DFT (r2SCAN) run on YTa₂NbO₆ in Cmcm, No. 63, (001) surface finished: ionization potential (semilocal DFT) = 2.78 eV, semilocal EA = 1.22 eV
DFT (r2SCAN) run on calcite-type AlBO₃ in R3̄c, No. 167, (101̄4) surface finished: ionization potential (semilocal DFT) = 8.34 eV, semilocal EA = 1.49 eV